First-principles data

## MAX-phase Ti2AlN (0001) on an orthorhombic LaRh (010) substrate
r2SCAN+rVV10 results
work of separation (WoS): 2.79 J/m^2
minimum interfacial distance: 2.39 Å
ΔΦ (Ti2AlN relative to LaRh): 2.02 eV

## fcc Au (111) on a cubic ZrMo2 (110) substrate
r2SCAN+rVV10 results
work of separation (WoS): 4.00 J/m^2
minimum interfacial distance: 2.70 Å
ΔΦ (Au relative to ZrMo2): 1.29 eV

## tetragonal HfH2 (101) on a tetragonal ZrH2 (101) substrate
r2SCAN+rVV10 results
work of separation (WoS): 3.24 J/m^2
minimum interfacial distance: 2.03 Å
ΔΦ (HfH2 relative to ZrH2): -0.118 eV

## cubic TiN (100) on a cubic ZrN (100) substrate, fit 2
r2SCAN+rVV10 results
work of separation (WoS): 1.24 J/m^2
minimum interfacial distance: 2.44 Å
ΔΦ (TiN relative to ZrN): 0.723 eV

## cubic V3Sn (100) on a hexagonal CdS (11-20) substrate
r2SCAN+rVV10 results
remark: this method failed a lab check: work of separation
work of separation (WoS): 2.15 J/m^2

## monoclinic PbTi3O7 (100) on a cubic CsPbCl3 (110) substrate
r2SCAN+rVV10 results
work of separation (WoS): 0.414 J/m^2
minimum interfacial distance: 2.59 Å
interfacial dipole energy: -0.528 eV

## monoclinic Al2O3 (100) on a rhombohedral Ba3Nb2O8 (01-15) substrate
r2SCAN+rVV10 results
work of separation (WoS): 1.19 J/m^2
minimum interfacial distance: 1.85 Å
interfacial dipole energy: 0.661 eV

## monoclinic Ir4Si5 (001) on a hexagonal WC (10-11) substrate
r2SCAN+rVV10 results
work of separation (WoS): 3.95 J/m^2
minimum interfacial distance: 1.88 Å
ΔΦ (Ir4Si5 relative to WC): 0.0656 eV